Computed values

Task: estimate the r2SCAN meta-GGA result for Ti3As2Se (space group P63/mmc).
Answer: calculated E<sub>g</sub> 0.00 eV

Q: What does HSEsol give for KLiCd<sub>3</sub>S<sub>4</sub> (space group I-4m2)?
A: The calculated E<sub>g</sub> is 1.60 eV.